formula & space group & case & method & remark & result \\
\hline
Ag3TaSSe3 & R3m & - & r2SCAN & - & lowest zone-center optical phonon frequency (negative if imaginary) 35.85 cm^-1; ε$_{∞}$ (isotropic average) 4.854; direction-averaged n(0) 2.203; Δn (n$_{e}$ − n$_{o}$) 0.026 \\
chalcopyrite AuInTe$_{2}$ & - & - & r2SCAN & - & lowest zone-center optical phonon frequency (negative if imaginary) 15.77 cm^-1 \\
Ca$_{2}$CdTeO$_{6}$ & R3, #146 & - & r²SCAN+D3(BJ)-ATM & - & lowest zone-center optical phonon frequency (negative if imaginary) 127.7 cm^-1; ε$_{∞}$ (isotropic average) 3.766; direction-averaged n(0) 1.940; Δn (n$_{e}$ − n$_{o}$) -0.026 \\
HfTi$_{2}$AlB & P4/mmm, #123 & lattice parameters set to HfTi$_{2}$InB values & BEEF-vdW & - & lowest zone-center optical phonon frequency (negative if imaginary) 148.5 cm^-1 \\
CoPtF$_{6}$ & R-3, #148 & - & r2SCAN & - & lowest zone-center optical phonon frequency (negative if imaginary) 148.6 cm^-1 \\
CaMn$_{2}$P$_{2}$ & P2$_{1}$/m, #11 & - & PBEsol & doubtful & lowest zone-center optical phonon frequency (negative if imaginary) 132.4 cm^-1 \\
Cu$_{2}$ZrP$_{2}$ & P-3m1, #164 & lattice parameters set to Cu$_{2}$ZrAs$_{2}$ values & r2SCAN & - & lowest zone-center optical phonon frequency (negative if imaginary) 84.65 cm^-1 \\
palladium diantimonide & Pnnm, #58 & - & HSE06 & - & lowest zone-center optical phonon frequency (negative if imaginary) 72.09 cm^-1 \\
CuSiP$_{2}$ & I-42d, #122 & lattice parameters set to CuGeP$_{2}$ values & HSE06 & - & lowest zone-center optical phonon frequency (negative if imaginary) 105.3 cm^-1 \\
half-Heusler MgPtSb & F-43m, #216 & (110) in-plane biaxial strain of +1%, no out-of-plane cell relaxation & r2SCAN & - & lowest zone-center optical phonon frequency (negative if imaginary) 126.0 cm^-1 \\
VRuP & F-43m, #216 & - & PET-MAD-S 1.6 (machine-learned potential) & - & lowest zone-center optical phonon frequency (negative if imaginary) 275.1 cm^-1; average lattice thermal conductivity at 300 K 48.51 W/m-K; average κ$_{L}$ at 300 K (isotopically pure) 52.98 W/m-K \\
ordered Cs$_{0.5}$K$_{0.5}$HBr$_{2}$ & I422, #97 & - & HSE06 & - & lowest zone-center optical phonon frequency (negative if imaginary) 18.56 cm^-1 \\
Zn3PtSn8 & Pm-3m & - & HISS & - & lowest zone-center optical phonon frequency (negative if imaginary) 55.45 cm^-1 \\
RbNaPtF$_{6}$ & P312, #149 & - & SevenNet-0 (machine-learned potential) & - & lowest zone-center optical phonon frequency (negative if imaginary) 42.41 cm^-1 \\
Ti$_{4}$RuPd & P4/mmm, #123 & -1% biaxial strain parallel to (001) & HSE06 & - & lowest zone-center optical phonon frequency (negative if imaginary) 106.8 cm^-1 \\
YScSbAsO$_{8}$ & I-4m2, #119 & - & PBEsol & - & lowest zone-center optical phonon frequency (negative if imaginary) 61.51 cm^-1; ε$_{∞}$ (isotropic average) 4.147; direction-averaged n(0) 2.037; Δn (n$_{e}$ − n$_{o}$) 0.148 \\
SnCdTe$_{2}$ & P3m1, #156 & +3% biaxial strain parallel to (0001) & r²SCAN+rVV10 & - & lowest zone-center optical phonon frequency (negative if imaginary) 16.00 cm^-1 \\
RbCO3 & R-3c & -2.4% biaxial strain in the (11-20) plane & PBEsol & - & lowest zone-center optical phonon frequency (negative if imaginary) 27.93 cm^-1 \\
Mg$_{2}$Y$_{3}$Ag & P4/mmm, #123 & - & PET-OMat-S (machine-learned potential) & - & lowest zone-center optical phonon frequency (negative if imaginary) 69.03 cm^-1 \\
TiGe3C4 & P3m1 & - & PET-MAD-S 1.6 (machine-learned potential) & - & lowest zone-center optical phonon frequency (negative if imaginary) 106.8 cm^-1 \\
Ag2SiS3 & Cc & -2% uniaxial strain along [010] & r2SCAN & - & lowest zone-center optical phonon frequency (negative if imaginary) 25.17 cm^-1; ε$_{∞}$ (isotropic average) 6.267; direction-averaged n(0) 2.503 \\
MgLuNS & P4/mmm, #123 & - & r2SCAN & - & lowest zone-center optical phonon frequency (negative if imaginary) -231.3 cm^-1; ε$_{∞}$ (isotropic average) 7.035; direction-averaged n(0) 2.652 \\
AgSb$_{3}$S$_{6}$ & C2/m, #12 & - & r2SCAN & - & lowest zone-center optical phonon frequency (negative if imaginary) 40.65 cm^-1 \\
KInS & P2$_{1}$/m, #11 & +2% biaxial strain parallel to (001) & r2SCAN & - & lowest zone-center optical phonon frequency (negative if imaginary) 49.26 cm^-1; ε$_{∞}$ (isotropic average) 5.669; direction-averaged n(0) 2.381 \\
Sn2Ge3 & Imma & - & r2SCAN & metallic, and in good metals electrons carry most of the heat; the lattice part leaves out scattering by electrons, so may be too high & lowest zone-center optical phonon frequency (negative if imaginary) 41.96 cm^-1; average lattice thermal conductivity at 300 K 20.26 W/m-K; average κ$_{L}$ at 300 K (isotopically pure) 21.75 W/m-K \\
double perovskite Ba$_{2}$ScTaO$_{6}$ & - & - & PET-MAD-S 1.6 (machine-learned potential) & - & lowest zone-center optical phonon frequency (negative if imaginary) 102.6 cm^-1 \\
AgSn$_{2}$ & Fm-3m, #225 & +1.6% biaxial strain parallel to (111) & HSE06 & - & lowest zone-center optical phonon frequency (negative if imaginary) 79.31 cm^-1 \\
BAl$_{2}$PAs$_{2}$ & I-4m2, #119 & - & LDA & - & lowest zone-center optical phonon frequency (negative if imaginary) 104.6 cm^-1 \\
Cs$_{2}$TiCl$_{4}$Br$_{2}$ & C2/m, #12 & lattice parameters set to Cs$_{2}$HfCl$_{4}$Br$_{2}$ values & HSE06 & - & lowest zone-center optical phonon frequency (negative if imaginary) 30.26 cm^-1 \\
ordered Sc$_{0.6}$Ga$_{0.2}$Al$_{0.2}$N & R3m, #160 & +1.5% [0001] uniaxial strain & PBEsol & - & lowest zone-center optical phonon frequency (negative if imaginary) 57.85 cm^-1; ε$_{∞}$ (isotropic average) 6.451; direction-averaged n(0) 2.540; Δn (n$_{e}$ − n$_{o}$) -0.063 \\
VP & I41md & - & PBEsol & - & lowest zone-center optical phonon frequency (negative if imaginary) 233.3 cm^-1 \\
PbHg3TeSe3 & Cm & - & PBEsol & - & lowest zone-center optical phonon frequency (negative if imaginary) 22.21 cm^-1 \\